Calculated properties

Calculations on Ta substituting for V (site 4 of 4) in HfV8Mo3 (P3m1) (1 in 24) with DFT (r2SCAN) yield a DOS within ~0.4 eV of E$_F$ of 0.743 states/eV per atom. Calculations on Ge substituting for C (next to 3 Nb and 3 Ta) in VNb2TaC4 (R-3m) (1 in 16) with HLE17 yield a DOS within ~0.4 eV of E$_F$ of 0.482 states/eV per atom. Calculations on Sc2Cr2CSi2 (C2/m) with mBEEF yield a DOS within ~0.4 eV of E$_F$ of 0.407 states/eV per atom. With r2SCAN+D3(BJ), we obtain for a P atom occupying a S lattice site (site 4 of 4) in VSn$_3$S$_4$Te$_4$ (P3m1, #156) (1 in 12) (remark: doubtful: the cells may differ in a second way, such as a distortion that only some of them made, so their differences needn't come from the stated change) a DOS within ~0.4 eV of E$_F$ of 0.459 states/eV per atom, a spin polarization near the Fermi level of 24.56 %, a total spin moment m$_s$ of the cell of 3.746 Bohr magnetons and a maximum spin magnetic moment on a single atom of 1.703 Bohr magnetons. With DFT (r2SCAN), we obtain for a Cd atom occupying an Y lattice site in YB$_6$ (Pm$\bar{3}$m, #221) (1 in 8) a DOS within ~0.4 eV of E$_F$ of 0.130 states/eV per atom. With SCAN, we obtain for a neutral Cr-on-vanadium antisite defect in V$_2$Cr$_3$ (I4/mmm, #139) (25-atom cell) a DOS within ~0.4 eV of E$_F$ of 0.672 states/eV per atom. Calculations on a neutral Si-on-Pt antisite defect (site 4 of 4) in TiPt$_4$Pd$_3$Si$_8$ (Pm, #6) (32-atom cell) with DFT (r2SCAN) yield a DOS within ~0.4 eV of E$_F$ of 0.358 states/eV per atom. With DFT (r2SCAN), we obtain for Ni substituting for Pt (site 1 of 2) in Co5Pt2Pd (R3m) (25% Ni) a DOS within ~0.4 eV of E$_F$ of 0.919 states/eV per atom, a spin polarization near the Fermi level of -68.93 %, a total spin moment m$_s$ of the cell of 21.31 Bohr magnetons and a maximum spin magnetic moment on a single atom of 2.105 Bohr magnetons.